Simulation summary

Compound & Symmetry & Theory & Unit-cell parameter a [Å] & c-axis lattice parameter [Å] & Volumetric mass density [g cm⁻³] & Mean nearest-neighbour (NN) spacing [Å] \\
\hline
MoReS2Te2 & P-6m2 & PBE+D3(BJ) & 3.244 & 12.96 & 8.453 & 2.563 \\